HSE06 on r2SCAN geometries predicts that an In atom (bonded to 5 O; 3.47 Å from the defect) (the higher in coupling of 2 such) at interstitial H (charge -1; as a hydroxyl; nearest metals Zn at 2.5 Å, In at 2.6 Å, In at 2.6 Å, In at 3.0 Å and In at 3.3 Å) in amorphous oxide with a metal composition of In:Ga:Zn = 10:1:1 (remark: such values missed their lab check, which had only other elements; a learned potential made the glass; it may ionize in a larger cell; metals trap two of the electrons, and in HSE06 such forms are almost never as stable as charge +1) has a ¹¹⁵In nuclear quadrupole coupling constant (C_Q) of 198 MHz.
HSE06 on r2SCAN geometries predicts that an In atom (neighbours O at 2.07, 2.08, 2.12 and 2.15 Å; nearest metal Zn at 3.04 Å; 2.39 Å from the defect) at an O vacancy (charge +2; the missing O was bonded to 2 In and 1 Zn; nearest metals Zn at 2.0 Å, In at 2.4 Å, In at 2.5 Å, In at 3.4 Å and In at 3.5 Å) in amorphous In-Ga-Zn oxide (In:Ga:Zn = 5:1:3) (remark: such values missed their lab check, which had only other elements; a learned potential made the glass) has a ¹¹⁵In nuclear quadrupole coupling constant (C_Q) of 343 MHz and an asymmetry ηQ of the quadrupole coupling tensor of 0.57.
DFT-r2SCAN predicts that an In atom (bonded to 5 O at 2.09 to 2.13 Å) in amorphous InGaZnO4 of low density (5.53 g/cm³) (defect-free, quenched sample 2) (remark: such values missed their lab check, which had only other elements; a learned potential made the glass) has a ¹¹⁵In nuclear quadrupole coupling constant (C_Q) of 200 MHz and an asymmetry ηQ of the quadrupole coupling tensor of 0.70.
HSE06 on r2SCAN geometries gives an In atom (bonded to 5 O; 2.68 Å from the defect) at an O vacancy holding two H (charge +2; as one H on metal and a hydroxyl; the missing O was bonded to 4 In; nearest metals In at 2.1 Å, In at 2.2 Å, In at 2.7 Å, In at 3.1 Å and In at 3.5 Å) in In-Zn-O in the amorphous phase (In:Zn at. ratio 2:1) (remark: such values missed their lab check, which had only other elements; a learned potential made the glass) a ¹¹⁵In nuclear quadrupole coupling constant (C_Q) of 261 MHz.
LAK on r2SCAN geometries gives an In atom (neighbours O at 2.13, 2.16, 2.27 and 2.28 Å; H at 1.79 Å; nearest metal Zn at 3.11 Å; 1.79 Å from the defect) at an O vacancy holding one H (charge +1; as H on metal; the missing O was bonded to 2 In and 1 Zn; nearest metals In at 2.0 Å, Zn at 2.1 Å, In at 2.2 Å, In at 3.1 Å and Zn at 3.7 Å) in amorphous In-Zn oxide (In:Zn = 1:1) (remark: such values missed their lab check, which had only other elements; a learned potential made the glass) a ¹¹⁵In nuclear quadrupole coupling constant (C_Q) of -190 MHz and an asymmetry ηQ of the quadrupole coupling tensor of 0.74.
r2SCAN with semicore states gives an In atom (bonded to 5 O at 2.07 to 2.32 Å) (the lower in coupling of 2 such) in In-Ga-O in the amorphous phase (In:Ga at. ratio 3:1) (pristine, quenched model 4) (remark: such values missed their lab check, which had only other elements; a learned potential made the glass) a ¹¹⁵In nuclear quadrupole coupling constant (C_Q) of -216 MHz.
DFT-r2SCAN predicts that an In atom (bonded to 6 O; 3.31 Å from the defect) at an O vacancy holding two H (charge 0; as two H on metals; the missing O was bonded to 2 In, 1 Ga and 1 Zn; nearest metals Zn at 1.9 Å, In at 2.2 Å, Ga at 2.3 Å, In at 2.6 Å and Zn at 3.1 Å) in amorphous oxide with a metal composition of In:Ga:Zn = 2:1:2 (remark: such values missed their lab check, which had only other elements; a learned potential made the glass; includes a lasting rearrangement of the glass) has a ¹¹⁵In nuclear quadrupole coupling constant (C_Q) of -139 MHz and an asymmetry ηQ of the quadrupole coupling tensor of 0.85.
DFT-r2SCAN predicts that an In atom (with a share of the trapped electrons; neighbours O at 2.18, 2.19, 2.20 and 2.30 Å; nearest metal In at 3.03 Å; 1.41 Å from the defect) at an O vacancy holding one H (charge -1; as H on metal; the missing O was bonded to 1 In, 1 Ga and 2 Zn; nearest metals In at 1.4 Å, In at 2.1 Å, In at 2.1 Å, Zn at 3.0 Å and Ga at 3.4 Å) in amorphous oxide with a metal composition of In:Ga:Zn = 4:2:3 (remark: such values missed their lab check, which had only other elements; a learned potential made the glass; metals trap two of the electrons, and in HSE06 such forms are almost never as stable as charge +1; the sign means little, as η is near 1) has a ¹¹⁵In nuclear quadrupole coupling constant (C_Q) of -117 MHz and an asymmetry ηQ of the quadrupole coupling tensor of 0.96.
LAK on r2SCAN geometries gives an In atom (bonded to 5 O; 3.26 Å from the defect) at interstitial H (charge -1; as H on metal; nearest metals Zn at 1.7 Å, Zn at 1.8 Å, In at 2.1 Å, In at 3.1 Å and In at 3.3 Å) in amorphous oxide with a metal composition of In:Ga:Zn = 2:1:1 (remark: such values missed their lab check, which had only other elements; a learned potential made the glass; usually not the lowest form at this charge) a ¹¹⁵In nuclear quadrupole coupling constant (C_Q) of 338 MHz.
HSE06 on r2SCAN geometries gives an In atom (bonded to 5 O; 3.00 Å from the defect) at interstitial H (charge -1; as a hydroxyl; nearest metals Zn at 2.3 Å, In at 2.4 Å, In at 2.7 Å, In at 2.8 Å and In at 3.0 Å) in amorphous oxide with a metal composition of In:Ga:Zn = 3:1:2 (remark: such values missed their lab check, which had only other elements; a learned potential made the glass; metals trap two of the electrons, and in HSE06 such forms are almost never as stable as charge +1; includes a lasting rearrangement of the glass; the sign means little, as η is near 1) a ¹¹⁵In nuclear quadrupole coupling constant (C_Q) of 234 MHz.
DFT-r2SCAN predicts that an In atom (bonded to 7 O; 2.36 Å from the defect) at interstitial H (charge -1; as a hydroxyl; nearest metals In at 2.4 Å, In at 2.5 Å, In at 2.9 Å, Ga at 2.9 Å and Ga at 3.3 Å) in amorphous oxide with a metal composition of In:Ga:Zn = 3:1:1 (remark: such values missed their lab check, which had only other elements; a learned potential made the glass; metals trap two of the electrons, and in HSE06 such forms are almost never as stable as charge +1; the sign means little, as η is near 1) has a ¹¹⁵In nuclear quadrupole coupling constant (C_Q) of -264 MHz and an asymmetry ηQ of the quadrupole coupling tensor of 0.93.
DFT-r2SCAN predicts that an In atom (neighbours O at 2.09, 2.09, 2.10, 2.13 and 2.15 Å; nearest metal Ga at 3.20 Å; 2.33 Å from the defect) at an O vacancy (charge +2; the missing O was bonded to 3 In and 1 Ga; nearest metals Ga at 2.0 Å, In at 2.3 Å, In at 2.5 Å, In at 2.7 Å and In at 3.3 Å) in amorphous In-Ga oxide (In:Ga = 1:1) (remark: such values missed their lab check, which had only other elements; a learned potential made the glass) has a ¹¹⁵In nuclear quadrupole coupling constant (C_Q) of 301 MHz and an asymmetry ηQ of the quadrupole coupling tensor of 0.52.
r2SCAN with semicore states gives an In atom (bonded to 5 O at 2.05 to 2.51 Å) in amorphous In-Ga-Zn oxide (In:Ga:Zn = 1:1:2) (defect-free, quenched sample 1) (remark: such values missed their lab check, which had only other elements; a learned potential made the glass) a ¹¹⁵In nuclear quadrupole coupling constant (C_Q) of -355 MHz.
LAK on r2SCAN geometries gives an In atom (bonded to 5 O and 1 H; to 6 O without the defect; 1.98 Å from the defect) at interstitial H (charge -1; as H on metal; nearest metals In at 1.9 Å, In at 2.0 Å, Ga at 2.8 Å, Ga at 3.0 Å and In at 3.3 Å) in amorphous oxide with a metal composition of In:Ga:Zn = 2:2:1 (remark: such values missed their lab check, which had only other elements; a learned potential made the glass; usually not the lowest form at this charge) a ¹¹⁵In nuclear quadrupole coupling constant (C_Q) of 253 MHz.
r2SCAN with semicore states predicts that an In atom (bonded to 5 O at 2.08 to 2.29 Å) in In₂O₃ (amorphous) (pristine, quenched model 1) (remark: such values missed their lab check, which had only other elements; a learned potential made the glass; the sign means little, as η is near 1) has a ¹¹⁵In nuclear quadrupole coupling constant (C_Q) of 121 MHz.
DFT-r2SCAN gives an In atom (bonded to 5 O at 2.10 to 2.33 Å) in In-Zn-O in the amorphous phase (In:Zn at. ratio 5:1) (pristine, quenched model 1) (remark: such values missed their lab check, which had only other elements; a learned potential made the glass) a ¹¹⁵In nuclear quadrupole coupling constant (C_Q) of -276 MHz and an asymmetry ηQ of the quadrupole coupling tensor of 0.58.
LAK on r2SCAN geometries predicts that an In atom (bonded to 5 O; 3.76 Å from the defect) at an O vacancy holding one H (charge -1; as H on metal; the missing O was bonded to 2 In and 2 Zn; nearest metals Zn at 2.0 Å, Zn at 2.1 Å, In at 2.1 Å, In at 2.3 Å and In at 3.7 Å) in amorphous oxide with a metal composition of In:Ga:Zn = 5:1:6 (remark: such values missed their lab check, which had only other elements; a learned potential made the glass; metals trap two of the electrons, and in HSE06 such forms are almost never as stable as charge +1; includes a lasting rearrangement of the glass) has a ¹¹⁵In nuclear quadrupole coupling constant (C_Q) of -232 MHz.
HSE06 on r2SCAN geometries gives an In atom (bonded to 5 O; to 6 O without the defect; 2.52 Å from the defect) at an O vacancy (charge +2; the missing O was bonded to 1 In, 2 Ga and 1 Zn; nearest metals Ga at 2.4 Å, Zn at 2.5 Å, In at 2.5 Å, Ga at 2.8 Å and Ga at 3.6 Å) in amorphous In-Ga-Zn oxide (In:Ga:Zn = 1:2:1) (remark: such values missed their lab check, which had only other elements; a learned potential made the glass) a ¹¹⁵In nuclear quadrupole coupling constant (C_Q) of 284 MHz.
LAK on r2SCAN geometries gives an In atom (bonded to 5 O; 3.73 Å from the defect) at interstitial H (charge -1; as a hydroxyl; nearest metals In at 2.6 Å, In at 2.7 Å, Ga at 2.9 Å, Ga at 3.0 Å and Ga at 3.2 Å) in In-Ga-O in the amorphous phase (In:Ga at. ratio 1:2) (remark: such values missed their lab check, which had only other elements; a learned potential made the glass; metals trap two of the electrons, and in HSE06 such forms are almost never as stable as charge +1; includes a lasting rearrangement of the glass) a ¹¹⁵In nuclear quadrupole coupling constant (C_Q) of -160 MHz.